a-GaZnO (Ga:Zn = 2:1), Ga atom (with a share of the trapped electrons; neighbours O at 1.83, 1.89 and 1.90 Å; nearest metal Ga at 2.47 Å; 1.27 Å from the defect) at an O vacancy with one H 3.5 Å away (charge -1; as H on metal; the missing O was bonded to 2 Ga and 1 Zn; the metals nearest to the vacant site are Ga at 1.3 Å, Ga at 1.8 Å, Zn at 2.1 Å, Ga at 3.2 Å and Ga at 3.5 Å)
functional: HSE06 ΔSCF on r2SCAN geometries
remark: not checked against measurements; a learned potential made the glass; metals trap two of the electrons; without the cell's charged background, about 0.2 eV higher per unit of positive charge
ΔBE(Ga 2p) relative to the Ga mean in the defect-free film: -0.98 eV

zinc-blende GaP (F-43m), Mg on Ga's site, charge -1, atom: Ga with 4 P at 2.32 to 2.37 Å, 3.9 Å from the defect
functional: HSE06 ΔSCF on r2SCAN geometries
remark: such values missed their lab check, which had only other elements; one k-point can split like atoms by about 0.3 eV
Ga 2p core-electron binding energy shift (ΔCEBE) relative to the pristine lattice: -0.34 eV

amorphous In-Ga-Zn oxide (In:Ga:Zn = 2:1:1), Ga atom (with a share of the trapped electrons; neighbours O at 1.85, 1.89 and 2.00 Å; nearest metal Ga at 2.56 Å; 1.57 Å from the defect) at an O vacancy (charge 0; the missing O was bonded to 1 In, 2 Ga and 1 Zn; nearest metals Ga at 1.6 Å, Ga at 1.6 Å, In at 2.2 Å, Zn at 2.4 Å and In at 3.7 Å)
functional: r2SCAN ΔSCF
remark: not checked against measurements; a learned potential made the glass
ΔBE(Ga 2p) relative to the Ga mean in the defect-free film: 0.03 eV

amorphous Al2O3/amorphous InGaZnO4 heterostructure, Ga atom (bonded to 3 O at 1.77 to 1.80 Å and 1 S at 2.28 Å; bonded to the added S; 1.0 Å into the amorphous InGaZnO4 from the interface) at an O vacancy with added S (charge +2; 1.6 Å into the amorphous InGaZnO4 from the interface) in a stack
functional: PBEsol ΔSCF on HSE06 geometries
remark: atoms' shifts narrowly missed their lab check; one small model of the interface
Ga 2p core-level shift relative to the same atom in the defect-free structure: 0.85 eV
Ga 2p chemical shift due to initial-state effects, relative to the same atom in the defect-free system: 1.15 eV
core-hole screening contribution to the Ga 2p shift with respect to the same atom in the absence of the defect: -0.30 eV